formula  symmetry  system  theory  atomic volume [Å3/atom]
LuOH  R-3m  -  MS0  11.6
Ag2AlBTe4  I-4  -  PET-OMAD-S (machine-learned potential)  26.8
SrSbO3  R-3  -  SevenNet-l3i5 (machine-learned potential)  14.8
titanium molybdenum aluminum nitride TiMo2AlN4  P3m1  -  r2SCAN+SOC  11.6
cadmium zinc tin arsenide CdZnSn2As4  I-4  at a pressure of 3 GPa  WC  25.3
BaZrSiO5  C2/c  -  vdW-DF  15.0
Hg4SiGe3Se4  Cm  -  DFT (PBEsol)  23.9
Pd-Ni-Zn-Cd compound Pd2Ni4ZnCd5  I4/mmm  at a pressure of 1.5 GPa  HSE12s  14.9
Mg3ZnSi2O8  Cm  +2% uniaxial strain along [001]  MACE-MPA-0 (machine-learned potential)  9.2
Rh2PtAl3  P4/mmm  -  PET-OMAD-S (machine-learned potential)  13.5
hafnium tin platinum selenide HfSnPt2Se8  P2/m  -  r2SCAN+D3(BJ)  23.7
hafnium ruthenium bromide HfRuBr6  P-31m  -  rVV10  28.7
SbRh3  Pm-3m  -  PBEsol+SOC  14.9
lithium thallium fluoride LiTl4F5  I4/m  -  SevenNet-0+D3(BJ) (machine-learned potential)  18.2
Pb6Se4S  C2  -  hybrid DFT (HSE06)  30.0
iron gold fluoride FeAuF6  R-3  -  hybrid DFT (HSE06)  14.6